At the DFT-LDA level, InAl2N2As [I-4m2] (same cell size and shape as GaAl2N2As) shows an average nearest-neighbor distance of 1.991 Å and a mean distance between the indium site and the 4 closest atoms of 2.091 Å. According to r2SCAN meta-GGA, WFe2Al [Fm-3m] (remark: not the ground state) has a D(E) averaged from about 0.2 eV below to about 0.2 eV above EF of 0.693 states/eV per atom, a Fermi velocity averaged over the Fermi surface of 1.979 10⁵ m/s, a DOS spin polarization near EF of 93.38 % and a largest local spin magnetic moment μ_spin of 0.677 μB.